First-principles data

compound  system  method  remark  Ru 3d5/2 relative binding energy (substrate line set to zero) [eV]
clean (110)-oriented RuAl surface  surface Ru atom (bonded to 6 Al and 4 Ru, and to O and C of the adsorbate; 0.1 Å above the adsorbate-free surface's top heavy atom) beside reacted Co(CO)3(NO) (split into C2CoNO3 (on Al and Ru) and CO (on Ru)), coverage 1.00 per nm²  RPBE ΔSCF on r2SCAN+rVV10 geometries  its lab check passed, but had no case like this; other products may be lower  0.08